First-principles data

amorphous SiO2 with 4.1 OH per nm², reaction Ru(PhEt)(Et-chd) → Ru(PhEt)* + Et-chd (Ru(PhEt)(Et-chd) = (1-ethyl-1,4-cyclohexadiene)(ethylbenzene)ruthenium) at a full inhibitor layer of butylphosphonic acid (bound by BuPO3H2 + OH* → PC4H10O3* + H2O; 3.4 per nm²), less one molecule per cell,, 1.45 nm² cell, gas at 10 Pa by transition-state theory on optB88-vdW//r2SCAN+rVV10 (remark: not checked against measurements; from a constrained structure, not a true saddle; one patch of a glass that a learned potential made; the constraint may raise the top; the slab has a lower form; the true top may be higher; with estimated vibrations) -> log10 of the surface reaction rate constant relative to the adsorbed state, k in s⁻¹, T = 250 °C -17.2